DFT results

Formula  Space group  Case  Theory  Remark  Result
(10-10)-oriented MoNi2 surface  P6/mmm  d_slab = 10.5 Å  r2SCAN  -  DOS near EF (about ±0.2 eV) 1.052 states/eV per atom
(1 1 0)-oriented Ru4FeAl5 surface  P4/mmm  d_slab = 4.2 Å  HSE06  -  DOS near EF (about ±0.2 eV) 0.417 states/eV per atom; degree of spin polarisation around EF -1.32 %; largest local magnetic moment (spin contribution) 2.864 Bohr magnetons
BaZnAl3  I-4m2  (100) surface, 13.4 Å film  PBEsol  doubtful: the k-mesh, or the interpolation on it, may be too coarse  DOS near EF (about ±0.2 eV) 0.464 states/eV per atom
(0 0 1)-oriented HfAuIn surface  Cmcm  d_slab = 6.8 Å  rev-vdW-DF2  -  DOS near EF (about ±0.2 eV) 0.662 states/eV per atom
Pd2AuZn  -  (110)-oriented film, thickness t ≈ 9 Å  r2SCAN  -  DOS near EF (about ±0.2 eV) 0.241 states/eV per atom
Hf2ZrNbS8  Pm  ultrathin sheet, layer count 2  HISS+SOC  -  DOS near EF (about ±0.2 eV) 0.220 states/eV per atom
(11-20)-oriented YCuP surface  P-6m2  d_slab = 5.8 Å  r2SCAN  -  DOS near EF (about ±0.2 eV) 0.430 states/eV per atom
Ni3Sb2As2  P21/c  (010) surface, 6.4 Å film  BLYP  -  DOS near EF (about ±0.2 eV) 0.997 states/eV per atom
SmNi2Sb2  P4/nmm  -  PBEsol  not the ground state  DOS near EF (about ±0.2 eV) 2.494 states/eV per atom; degree of spin polarisation around EF 77.37 %; largest local magnetic moment (spin contribution) 5.595 Bohr magnetons
TiCoNiCu  P4mm  (110) surface, 6.3 Å film  PBEsol+SOC  -  DOS near EF (about ±0.2 eV) 0.880 states/eV per atom; largest local magnetic moment (spin contribution) 0.577 Bohr magnetons; maximum absolute site-resolved orbital moment m_orb 0.030 Bohr magnetons
YAuCuSi2  -  (100)-oriented film, approximately 10 Å thick, with Cd on the outermost Au sites  PBEsol  -  DOS near EF (about ±0.2 eV) 0.473 states/eV per atom
(0 1 0)-oriented Ag2AsSe3 surface  Imm2  d_slab = 12.0 Å  r²SCAN+SOC  -  DOS near EF (about ±0.2 eV) 0.390 states/eV per atom
(10-10)-oriented Ti2RuAl3 surface  P63/mmc  d_slab = 4.4 Å  HISS+SOC  -  DOS near EF (about ±0.2 eV) 0.549 states/eV per atom
(1 0 0)-oriented Cu5Ge surface  Cmmm  d_slab = 3.6 Å  HISS  doubtful  DOS near EF (about ±0.2 eV) 0.230 states/eV per atom
MoPt3Cu2  P4/mmm  (101) surface, 10.7 Å film  r²SCAN-L  -  DOS near EF (about ±0.2 eV) 0.682 states/eV per atom
(0 1 0)-oriented CuZn3Ga surface  Cmcm  d_slab = 23.0 Å  PBEsol  -  DOS near EF (about ±0.2 eV) 0.271 states/eV per atom
(10-11)-oriented Ta7Ir6 surface  R-3m  d_slab = 13.4 Å  vdW-DF3-opt1  -  DOS near EF (about ±0.2 eV) 0.984 states/eV per atom
(1 0 0)-oriented LaCu3P2 surface  C2/m  d_slab = 19.8 Å  PBEsol  -  DOS near EF (about ±0.2 eV) 0.349 states/eV per atom
YB  Cmcm  (100) surface, 7.0 Å film  HISS  -  DOS near EF (about ±0.2 eV) 0.412 states/eV per atom
Pd3CuIn2  P4/mmm  -  PBEsol  -  DOS near EF (about ±0.2 eV) 0.387 states/eV per atom
V2Pt3Pd  Cmmm  -  BEEF-vdW  -  DOS near EF (about ±0.2 eV) 1.167 states/eV per atom
Pt5AgZn6  Cmmm  (010) surface, 18.0 Å film  WC  -  DOS near EF (about ±0.2 eV) 0.287 states/eV per atom
PtTe  P42/mmc  (101) surface, 13.6 Å film  PBEsol  doubtful  DOS near EF (about ±0.2 eV) 0.112 states/eV per atom
(0001)-oriented hexagonal UPt3 surface  -  d_slab = 9.9 Å  r2SCAN  doubtful: the cell isn't fully relaxed  DOS near EF (about ±0.2 eV) 0.848 states/eV per atom; degree of spin polarisation around EF 73.19 %; largest local magnetic moment (spin contribution) 1.968 Bohr magnetons